Simulation summary

compound; case; functional; remark; log10 of the site-normalized net reaction rate in s⁻¹ at 150 °C, with competing channels neglected; log10 of the site-normalized net reaction rate in s⁻¹ at 250 °C, with competing channels neglected; log10 of the site-normalized net reaction rate in s⁻¹ at 350 °C, with competing channels neglected
amorphous SiO2 surface with an OH density of 4.1 nm⁻²; "reaction O-H* + HfCp(NMe2)3 → O-Hf(C5H5)(NMe2)2* + HNMe2 (HfCp(NMe2)3 = (cyclopentadienyl)tris(dimethylamido)hafnium) at a full inhibitor layer of trimethoxy(phenyl)silane (bound by SiPh(OMe)3 + H* → SiC8H11O2* + CH4O; 2.1 per nm²), 1.45 nm² cell, gas at 10 Pa"; transition-state theory on rev-vdW-DF2//r2SCAN+rVV10; "not checked against measurements; an unconfirmed saddle; one patch of a glass that a learned potential made; the slab has a lower form; with estimated vibrations"; -15.3; -13.7; -12.5